[r2SCAN+rVV10] rhombohedral ZnGaAsS in R3m: density = 4.78 g/cm³, energy above the lowest-energy combination of other phases = 41 meV/atom, E_coh = 3.38 eV per atom
[r2SCAN+rVV10] orthorhombic ordered TlSe₀.₅S₀.₅ in Fmmm: density = 7.96 g/cm³, energy above the lowest-energy combination of other phases = 4 meV/atom, E_coh = 2.97 eV per atom
[DFT (r2SCAN)] tetragonal Li₁₀Zn₄O₉ (301) in P4₂/nmc: surface energy = 0.88 J m⁻²
[DFT (r2SCAN)] stage-1 rubidium graphite: elastic shear modulus = 73 GPa, Young's modulus E = 178 GPa
[r2SCAN+rVV10] tetragonal NaCd₂InTe₄ in I-42m: volume = 36.0 Å^3/atom
[DFT (r2SCAN)] BaSrGaTaO6 in F-43m: elastic shear modulus = 99 GPa, Young's modulus E = 250 GPa
[r2SCAN+rVV10] Zr3GaO in Cmcm: volume = 16.8 Å^3/atom
[DFT (r2SCAN)] tetragonal HfAu₂ (001) in I4/mmm (remark: on (001), O next to Au and Hf, H to Au): dissociative chemisorption energy of H₂O with fragments on neighbouring sites at the r²SCAN level = -0.03 eV